α-Ga<sub>2</sub>O<sub>3</sub>(11-20) surface (space group R-3c, no. 167), 5.0 Å thick layer / DFT (PBEsol) / IP 7.0 eV
MgNi (space group P6<sub>3</sub>/mmc, no. 194), neutral nickel vacancy (VNi), 36-atom cell, Ni-rich growth conditions / r2SCAN+rVV10 / defect formation energy 1.1 eV
Sr<sub>4</sub>ZnHg<sub>3</sub>O<sub>8</sub> (space group R-3m, no. 166) / MACE-MPA-0+D3(BJ) (machine-learned potential) / formation enthalpy -1.9 eV atom⁻¹
Ba<sub>4</sub>Bi<sub>2</sub>O(100) surface (space group I4mm, no. 107), 10.4 Å thick layer / HSE06 hybrid DFT (remark: doubtful: the cells may differ in a second way, such as a distortion that only some of them made, so their differences needn't come from the stated change) / calculated E<sub>g</sub>^dir 0.605 eV
BaSrPt2Ga2 (space group P-3m1), (11-20) surface, 4.4 Å film / DFT (PBEsol) / surface energy γ 0.7 J/m^2
CaLaPd2As2 (space group P-3m1) / r2SCAN meta-GGA / atomic volume 22 Å³/atom
CoCuSn<sub>4</sub>(101) surface (space group P4/mmm, no. 123), 10.8 Å thick layer / HSE12s / calculated electronic band gap 0.0 eV
Ba2AuP (space group R-3m), (11-20) surface, 9.3 Å film / HSEsol+SOC / EA 2.5 eV
Cd3B2O6 (space group P-1), neutral Cd vacancy (site 3 of 3), 44-atom cell / BEEF-vdW (remark: doubtful: the moment doesn't fit the electron count, so bands are partly filled on this k-mesh) / total spin moment per cell 0.972 Bohr magnetons / largest local magnetic moment (spin contribution) 0.120 Bohr magnetons
InGa<sub>7</sub>P<sub>8</sub> (space group R3m, no. 160), sulfur-for-phosphorus substitution (SP) (site 3 of 8), substitution level 1/24 / r2SCAN+D3(BJ)-ATM+SOC (remark: doubtful: it includes the strain energy of another functional's geometry) / substitution energy 0.7 eV
Y<sub>5</sub>GeTe<sub>4</sub>(001) surface (space group I4/m, no. 87), 9.0 Å thick layer / DFT-LDA / average DOS within approximately ±0.2 eV of the Fermi level 0.456 states/eV per atom
Ti3Te5 (space group P-1), neutral Ti vacancy (site 3 of 4), 32-atom cell / DFT (PBEsol) / average DOS within approximately ±0.4 eV of the Fermi level 0.643 states/eV per atom
CaPdRuGe<sub>2</sub> (space group I-4m2, no. 119) / r2SCAN meta-GGA / average DOS within approximately ±0.4 eV of the Fermi level 0.374 states/eV per atom
NbGaF<sub>6</sub> (space group R-3, no. 148), vanadium-for-niobium substitution, substitution level 1/4 / DD-PBE0 / calculated HOMO-LUMO energy gap ΔE<sub>HL</sub> 4.383 eV
V<sub>6</sub>W (space group P-1, no. 2) / r2SCAN meta-GGA / atomic volume 14 Å³/atom
CaLaYAg (space group P4mm, no. 99) / r2SCAN meta-GGA / calculated electronic band gap 0.0 eV